Simulation summary

ferroelectric orthorhombic HfO2, nearest-neighbor Sr(Hf)–H(i) pair, charge 0, spin 1/2, about C1 symmetry, nucleus: Hf with 7 O at 2.01 to 2.27 Å, 3.99 Å from the atom with the most spin by DD-PBE0 on HSE06 geometries (remark: this charge is never the stable one; the electron may be partly the host's own) => spin-up minus spin-down electron count in the atom's Voronoi cell 0.009 electrons
4H-SiC (P63mc), Ti on Si's site next to interstitial H, 4H polytype, charge 0, spin 1/2, on the quasi-cubic site of Si, about Cs symmetry, nucleus: C with 3 Si at 1.84 Å and 1 Ti at 2.09 Å, 2.09 Å from the atom with the most spin by r2SCAN on HSE06 geometries (remark: this charge is never the stable one) => spin-up minus spin-down electron count in the atom's Voronoi cell 0.027 electrons